Computed values

When C<sub>2</sub>H<sub>3</sub>As (Cmc2<sub>1</sub>) is calculated with vdW-DF2, the hole mass (harmonic mean over directions) is 1.862 m_e. When CaC2 (I4/mmm) (-3.6% biaxial strain in the (110) plane) is calculated with WC, the hole mass (harmonic mean over directions) is 1.775 m_e. When C<sub>5</sub>H<sub>3</sub>I<sub>2</sub>N (Fmm2) is calculated with rVV10, the hole mass (harmonic mean over directions) is 0.950 m_e. When AgGaSTe (Ima2) (at 4.5 GPa) is calculated with LAK, the hole mass (harmonic mean over directions) is 0.744 m_e.